First-principles data

crystal & symmetry & case & method & remark & result \\
\hline
CdGe3Cu2O6 & P4mm & - & r2SCAN & doubtful: it includes the strain energy of another functional's geometry & E$_{form}$ -0.8 eV per atom \\
InGa$_{3}$Al$_{2}$P$_{2}$As$_{4}$ & P1 & P1 order with 50% unlike pairs & PET-OMAD-S (machine-learned potential) & - & V/N 23 Å³/atom \\
HfSi$_{5}$N$_{8}$ & F$\bar{4}$3m & - & PET-OMAD-S (machine-learned potential) & without LO-TO splitting & highest-frequency Γ mode without LO–TO splitting 1059 1/cm \\
ZrMoO$_{2}$ & P$\bar{6}$ & - & WC & - & mean density of states in a window of roughly ±0.4 eV centred on E$_{F}$ 0.667 states/eV per atom \\
Fe$_{2}$CoCu & Cmmm & - & PBEsol & - & magnetic moment per atom 1.7 μB/atom \\
4H-carborundum & - & -1.5% biaxial strain in the (0001) plane & PET-OMat-S (machine-learned potential) & - & elastic strain energy 8.879 meV/atom; mean biaxial stress (tension positive) -9.296 GPa \\
SnSiO$_{4}$ & Cmmm & -1.5% biaxial strain in the (010) plane & PBEsol & - & a-axis length 6.181 Å; cell parameter along the b axis 6.460 Å; lattice parameter c 2.912 Å; ρ 6.020 g cm⁻³; mean nearest-neighbour (NN) spacing 1.816 Å; shortest Sn–neighbor distance in the first coordination shell 1.991 Å \\
Al3PAs2 & I-4m2 & - & PET-OMAD-S (machine-learned potential) & - & Hill-averaged shear modulus G$_{H}$ 37.46 GPa; VRH Young's modulus 95.79 GPa; C11 130.8 GPa; C12 30.85 GPa; C13 55.27 GPa; C33 104.8 GPa \\